rev-vdW-DF2//r²SCAN+rVV10 predicts that the reaction MoO2Cl2 → MoOCl2* + O* at a full inhibitor layer of butanethiol (bound by BuSH → C4H9S* + ½ H2; 5.7 per nm²), less one molecule per cell, on clean (0001) surface of ruthenium (1.57 nm² cell) (remark: not checked against measurements; the inhibitors move aside, over an unknown barrier) has an energy of the adsorbed products relative to the separated reactants of -1.69 eV.

rev-vdW-DF2 predicts that the O-transfer step from adsorbed CFO to the Ir(211) surface, CFO* → CF* + O* (remark: not checked against measurements) has a reaction energy at infinite separation of the adsorbed species of -0.08 eV.

r²SCAN+rVV10 predicts that the reaction [S]* + HfCpCl3 → Cl* + [S]Hf(C5H5)Cl2* (HfCpCl3 = trichloro(cyclopentadienyl)hafnium) at a full inhibitor layer of butanethiol (bound by BuSH → C4H9* + S* + ½ H2; 2.7 per nm²) on clean (110) surface of tungsten (1.48 nm² cell) (remark: not checked against measurements) has an energy of the adsorbed products relative to the separated reactants of -0.32 eV.

rev-vdW-DF2//r²SCAN+rVV10 gives the reaction Mo(MeCp)(CO)2(NO) → Mo(MeCp)(CO)(NO)* + CO (Mo(MeCp)(CO)2(NO) = dicarbonyl(methylcyclopentadienyl)(nitrosyl)molybdenum) at a full inhibitor layer of acetylacetone (enol) (bound by Hacac + NH2* → C5H7O2* + NH3; 3.4 per nm²), less one molecule per cell, on amorphous Si3N4 film surface with NH2 and NH site densities of 4.3 and 4.3 nm⁻², respectively (1.16 nm² cell) (remark: not checked against measurements; its edge-sharing tetrahedra may be unusually reactive; one patch of a glass that a learned potential made; the slab has a lower form) an energy of the adsorbed products relative to the separated reactants of 1.30 eV and a ΔE_rxn (separated reactants → separated products) of 1.51 eV.

HSE06-D3(BJ)//r²SCAN+rVV10 predicts that the reaction BH* → B* + H* (decomposition of an adsorbed fragment; the group's H moves to a surface Ge atom that is bonded to its site) bridging neighbouring atoms of two dimers in one row (Si and Si) on otherwise uncovered Si0.5Ge0.5(001)-2×1, commensurate with the silicon lattice at −2.0% strain (2.36 nm² cell) (remark: not checked against measurements; one random arrangement of the alloy; the reference surface relaxed to a lower form; the surface rearranged as it relaxed) has an energy of the products relative to the reactants of 0.78 eV.

r²SCAN+rVV10 gives the reaction BuCCH → C6H9* + H* (by C-H scission, on the surface's metal atoms; BuCCH = 1-hexyne) on bare (100) face of TiN (1.16 nm² cell) (remark: not checked against measurements) a ΔE_rxn (separated reactants → adsorbed products, surface annealed) of -0.65 eV.

rev-vdW-DF2 gives the elementary step *RhF6 + *SiCl3 → *RhF5 + *SiCl3F on the Si-terminated RhSi(011) surface (MnP structure, b < a < c) (remark: this method puts whole depositions too far uphill) a reaction energy at infinite separation of the adsorbed species of -1.61 eV.

r²SCAN+rVV10 gives the reaction Mo(C6H6)2 → C12H11Mo* + H* (by C-H scission) at a full inhibitor layer of aniline (bound by aniline → C6H6N* + ½ H2; 2.6 per nm²) on clean (110) surface of molybdenum (1.54 nm² cell) (remark: not checked against measurements; a structure isn't fully relaxed; the inhibitors move aside, over an unknown barrier) an energy of the adsorbed products relative to the separated reactants of 1.11 eV.

rev-vdW-DF2 predicts that the surface dissociation step CH3N* + * → CH3* + N* on Co/Si-terminated CoSi(100) (remark: not checked against measurements) has a reaction energy at infinite separation of the adsorbed species of 0.36 eV.

optB88-vdW//rev-vdW-DF2 gives Al(N(CH3)2)2Cl* → Al(N(CH3)2)Cl* + N(CH3)2* on the Al/Rh-terminated RhAl(110) surface (remark: this method puts whole depositions too far uphill) a reaction energy at infinite separation of the adsorbed species of 0.28 eV.

rev-vdW-DF2//r²SCAN+rVV10 predicts that the etch step *RhCl2 + *Cl → RhCl3(g) (the Rh is an adatom, and takes Cl from the terrace) on Rh(111) at a terrace loading of 6.0 Cl/nm² (0.99 nm² cell) (remark: not checked against measurements; another form of the site takes a further ligand with no barrier; its electronic state is in doubt; r2SCAN+rVV10's magnetism here may be an artefact) has an energy of reaction to the adsorbed products, desorption energy not included of -0.07 eV and a reaction energy to the adsorbed product in its lowest form found of -0.14 eV.

optB88-vdW//rev-vdW-DF2 predicts that the reaction CH2C* → CH2* + C* on Si-terminated TiSi(210) (axes b < c < a) (remark: not checked against measurements; the surface itself rearranges) has a reaction energy at infinite separation of the adsorbed species of 0.55 eV.

r²SCAN+rVV10 predicts that the reaction HfCl3* → HfCl2* + Cl* (further dissociation; following HfCl4 → HfCl3* + Cl*; the grafted Hf is bonded to two Si of the surface) on bare Si(100) with asymmetric dimers in a p(2×2) arrangement (1.18 nm² cell) (remark: not checked against measurements) has an energy of the products relative to the reactants of -0.21 eV and a reaction energy into the product at the optimal site identified of -0.36 eV.

rev-vdW-DF2 predicts that the reaction I2* → 2 I* on Al-terminated γ-TiAl(110) (remark: not checked against measurements) has a reaction energy at infinite separation of the adsorbed species of -1.66 eV.

r²SCAN+rVV10//rev-vdW-DF2 predicts that the conversion of SiN* to N* + Si* on a PtSi(011) slab with Si termination (bulk axes b < a < c) (remark: not checked against measurements; the surface itself rearranges) has a reaction energy at infinite separation of the adsorbed species of 0.97 eV.

rev-vdW-DF2 on r²SCAN+rVV10 geometries gives the reaction Si-O + NH3 → Si-NH2 + H-O of one molecule with one Si-O bond in amorphous-phase Si4O5N2 (lowest found in a search over such bonds) (remark: the same calculation in r2SCAN+rVV10 missed its lab check on reaction energies; a learned potential made the glass) an energy change on reaction, starting from the free gas and the gas-free glass (negative when favoured) of -0.42 eV.